r2SCAN+rVV10 gives a surface Al atom (bonded to 3 O, and to C of the adsorbate; 0.4 Å above the adsorbate-free surface's top heavy atom) beside intact adsorbed AlMeCl2 on bare alpha-Al2O3 (0001) (coverage 0.73 per nm²) a shortest Al–O bond length of 1.71 Å, a maximum Al–O bond length of 1.79 Å and a r(Al_surf–C_ads) of 2.14 Å.